DFT results

PBEsol+DMFT gives monoclinic S4 Sn2 Te2 Ti1 in Cm, monoclinic a largest persistent d-electron local moment in the paramagnet of 0.052 μ_B, a max. d-shell μ$_{inst}$ of 1.445 μ_B and a quasi-particle mass in units of the bare band mass of 1.025.
PBEsol+DMFT predicts that monoclinic Cu3 Ni2 in C2/m, monoclinic has a largest persistent d-electron local moment in the paramagnet of 0.236 μ_B, a max. d-shell μ$_{inst}$ of 1.000 μ_B and a quasi-particle mass in units of the bare band mass of 1.864.
PBEsol+DMFT gives a (0001) slab of rhombohedral Ir1 Ni3 Pt3 in R$\bar{3}$, rhombohedral (film thickness 8.6 Å) a largest persistent d-electron local moment in the paramagnet of 0.413 μ_B, a max. d-shell μ$_{inst}$ of 1.076 μ_B and a quasi-particle mass in units of the bare band mass of 1.646.
PBEsol+DMFT gives trigonal Cl3 Cu3 H6 O6 Y1 in P$\bar{3}$m1, trigonal (remark: not the ground state) a largest persistent d-electron local moment in the paramagnet of 0.884 μ_B and a max. d-shell μ$_{inst}$ of 0.949 μ_B.
PBEsol+DMFT predicts that a Mn atom occupying a Cr lattice site in rhombohedral Cr1 Fe3 Ta2 in R$\bar{3}$m, rhombohedral (substitution level 1/4) has a largest persistent d-electron local moment in the paramagnet of 0.515 μ_B and a max. d-shell μ$_{inst}$ of 2.079 μ_B.
PBEsol+DMFT gives a Si atom occupying a Ge lattice site (3-fold site) in monoclinic Co2 Ge4 Hf3 in C2/m, monoclinic (substitution level 1/16) a largest persistent d-electron local moment in the paramagnet of 0.289 μ_B and a max. d-shell μ$_{inst}$ of 1.394 μ_B.
PBEsol+DMFT predicts that a neutral In vacancy in tetragonal Ag1 In2 Mn1 Se4 in I$\bar{4}$2m, tetragonal (cell size N$_{atoms}$ = 32) has a largest persistent d-electron local moment in the paramagnet of 4.527 μ_B and a max. d-shell μ$_{inst}$ of 4.569 μ_B.
PBEsol+DMFT predicts that a (001)-oriented film of Au1 Pt1 Ti1 (approximately 8 Å thick, indexed in the ordered unit cell, with Zn on the outermost Au sites) has a largest persistent d-electron local moment in the paramagnet of 0.170 μ_B, a max. d-shell μ$_{inst}$ of 1.651 μ_B and a quasi-particle mass in units of the bare band mass of 1.169.
PBEsol+DMFT predicts that a (10$\bar{1}$0)-oriented film of Cr1 I6 Li1 Rb2 (approximately 14 Å thick, indexed in the ordered unit cell, with Cl on the outermost I sites) has a largest persistent d-electron local moment in the paramagnet of 3.290 μ_B and a max. d-shell μ$_{inst}$ of 3.472 μ_B.
PBEsol+DMFT gives a (1 1 0) slab of half-Heusler TiNiSb (film thickness 6.2 Å) a largest persistent d-electron local moment in the paramagnet of 0.386 μ_B, a max. d-shell μ$_{inst}$ of 1.696 μ_B and a quasi-particle mass in units of the bare band mass of 1.385.
PBEsol+DMFT gives a 2D slab of monoclinic Mn1 S6 V2 in C2/m, monoclinic (1-layer) a largest persistent d-electron local moment in the paramagnet of 1.794 μ_B, a max. d-shell μ$_{inst}$ of 2.491 μ_B and a quasi-particle mass in units of the bare band mass of 2.591.
PBEsol+DMFT gives an As atom occupying a Ge lattice site in rhombohedral Co4 Ga3 Ge1 in R3, rhombohedral (substitution level 1/4) a largest persistent d-electron local moment in the paramagnet of 0.346 μ_B and a max. d-shell μ$_{inst}$ of 1.417 μ_B.
PBEsol+DMFT gives a Zr atom occupying a Mn lattice site in cubic Al1 Mn1 in Pm$\bar{3}$m, cubic (substitution level 1/16) a largest persistent d-electron local moment in the paramagnet of 2.714 μ_B and a max. d-shell μ$_{inst}$ of 3.054 μ_B.
PBEsol+DMFT gives a neutral Ni vacancy in hexagonal Ni2 Sn3 in P6$_{3}$/mmc, hexagonal (cell size N$_{atoms}$ = 30) a largest persistent d-electron local moment in the paramagnet of 0.035 μ_B and a max. d-shell μ$_{inst}$ of 0.963 μ_B.
PBEsol+DMFT predicts that the (100) surface of MgPt2Ni in I4/mmm (5.9 Å film) has a largest persistent d-electron local moment in the paramagnet of 0.716 μ_B, a max. d-shell μ$_{inst}$ of 1.058 μ_B and a quasi-particle mass in units of the bare band mass of 2.450.
PBEsol+DMFT predicts that orthorhombic Mg1 Ni3 Pd1 Pt4 in Fmm2, orthorhombic has a largest persistent d-electron local moment in the paramagnet of 0.346 μ_B, a max. d-shell μ$_{inst}$ of 1.041 μ_B and a quasi-particle mass in units of the bare band mass of 1.648.
PBEsol+DMFT gives hexagonal Co4 Fe1 Ni3 in P$\bar{6}$m2, hexagonal a largest persistent d-electron local moment in the paramagnet of 2.044 μ_B and a max. d-shell μ$_{inst}$ of 2.490 μ_B.
PBEsol+DMFT predicts that a (1 0 0) slab of tetragonal Mn1 Sb2 Sr1 in P4/nmm, tetragonal (film thickness 4.4 Å) (remark: not the ground state) has a largest persistent d-electron local moment in the paramagnet of 3.709 μ_B and a max. d-shell μ$_{inst}$ of 3.817 μ_B.
PBEsol+DMFT predicts that orthorhombic Co1 Rb2 S2 in Ibam, orthorhombic (remark: not the ground state) has a largest persistent d-electron local moment in the paramagnet of 2.826 μ_B and a max. d-shell μ$_{inst}$ of 2.863 μ_B.
PBEsol+DMFT predicts that a neutral C antisite on the N site in orthorhombic C1 N2 Ni1 in Cmcm, orthorhombic (cell size N$_{atoms}$ = 32) has a largest persistent d-electron local moment in the paramagnet of 1.687 μ_B and a max. d-shell μ$_{inst}$ of 1.784 μ_B.
PBEsol+DMFT gives TiGaF6 in R-3 a largest persistent d-electron local moment in the paramagnet of 0.985 μ_B and a max. d-shell μ$_{inst}$ of 1.193 μ_B.
PBEsol+DMFT predicts that Mn4GaAl5 in C2/m has a largest persistent d-electron local moment in the paramagnet of 2.650 μ_B and a max. d-shell μ$_{inst}$ of 3.020 μ_B.
PBEsol+DMFT predicts that a (1 0 0) slab of tetragonal Co3 Ni1 in I4/mmm, tetragonal (film thickness 5.2 Å) has a largest persistent d-electron local moment in the paramagnet of 1.476 μ_B, a max. d-shell μ$_{inst}$ of 1.821 μ_B and a quasi-particle mass in units of the bare band mass of 3.906.
PBEsol+DMFT gives a (100)-oriented film of Al1 Ga1 Mn4 (~8 Å thick ({110} of the parent tetragonal lattice), outermost Al replaced by Si) a largest persistent d-electron local moment in the paramagnet of 1.464 μ_B, a max. d-shell μ$_{inst}$ of 2.508 μ_B and a quasi-particle mass in units of the bare band mass of 2.350.
PBEsol+DMFT predicts that monoclinic Re2 Se5 Te1 V1 in Cm, monoclinic has a largest persistent d-electron local moment in the paramagnet of 0.429 μ_B, a max. d-shell μ$_{inst}$ of 1.913 μ_B and a quasi-particle mass in units of the bare band mass of 1.200.
PBEsol+DMFT gives a neutral Mn antisite on the Cr site in orthorhombic Cr1 In1 Mn2 N1 in Cmmm, orthorhombic (cell size N$_{atoms}$ = 30) a largest persistent d-electron local moment in the paramagnet of 2.051 μ_B and a max. d-shell μ$_{inst}$ of 2.714 μ_B.
PBEsol+DMFT predicts that a (0 1 0) slab of orthorhombic Co1 Fe2 Pt3 in Cmmm, orthorhombic (film thickness 5.7 Å) has a largest persistent d-electron local moment in the paramagnet of 2.928 μ_B and a max. d-shell μ$_{inst}$ of 3.049 μ_B.
PBEsol+DMFT gives HfZrTiIn in Pmmm a largest persistent d-electron local moment in the paramagnet of 0.297 μ_B, a max. d-shell μ$_{inst}$ of 1.670 μ_B and a quasi-particle mass in units of the bare band mass of 1.132.
PBEsol+DMFT predicts that SrMnP in P4/nmm has a largest persistent d-electron local moment in the paramagnet of 1.657 μ_B and a max. d-shell μ$_{inst}$ of 2.448 μ_B.
PBEsol+DMFT gives a (0 1 0) slab of monoclinic Ag1 Cu1 O2 in P2$_{1}$/c, monoclinic (film thickness 4.9 Å) a largest persistent d-electron local moment in the paramagnet of 0.489 μ_B, a max. d-shell μ$_{inst}$ of 0.867 μ_B and a quasi-particle mass in units of the bare band mass of 2.417.
PBEsol+DMFT predicts that a (1 0 0) slab of tetragonal Ag3 Mn1 Se4 in I$\bar{4}$2m, tetragonal (film thickness 8.8 Å) has a largest persistent d-electron local moment in the paramagnet of 3.860 μ_B and a max. d-shell μ$_{inst}$ of 3.990 μ_B.
PBEsol+DMFT gives tetragonal Al1 Fe2 Zn1 in P4/mmm, tetragonal a largest persistent d-electron local moment in the paramagnet of 1.811 μ_B and a max. d-shell μ$_{inst}$ of 2.285 μ_B.